Simulation summary

DFT (PBEsol) run on hydroxylated (101) face of α-cristobalite SiO2 with 4.9 OH nm⁻² present as single silanols, band of the Si-O stretch of O bonded to Hf and Si (one mode per cell) at the reacting site after the step Hf-O-H* + Ti(OMe)4 → Hf-O-Ti(OMe)3* + MeOH (earlier: HfCl4 binds at O-H and loses Cl as HCl, then H2O replaces the grafted group's Cl with OH, releasing HCl (three times)), simulation cell of 1.6 nm² (remark: not checked against measurements; the product may have lower forms) finished: IR intensity per cell from the dynamic dipole normal to the surface = 250 km/mol